Computed values

compound & space group & system & functional & remark & substitution energy [eV] \\
\hline
HfZrSn2Se8 & P3m1 & S substituting for Se (site 7 of 8), 1 in 32 & PBEsol & doubtful: it includes the strain energy of another functional's geometry & -0.39 \\